Computed values

1. Al<sub>4</sub>SeS<sub>3</sub> in P-3m1, P-3m1 configuration, 17% heteroatomic pairs: PBE+D3(BJ) cell volume per atom 22 Å³/atom
2. Ge<sub>3</sub>Si in P3m1, uniaxial [1-100] strain of -2.4%: GFN1-xTB (tight binding) cell volume per atom 23 Å³/atom
3. Ga<sub>5</sub>AlSb<sub>6</sub> in P3m1: DFT-PBE cell volume per atom 30 Å³/atom
4. TaMo<sub>3</sub>CN in Cm, ε<sub>biax</sub> = +2.25% in the (001) plane: DFT (r2SCAN) cell volume per atom 13 Å³/atom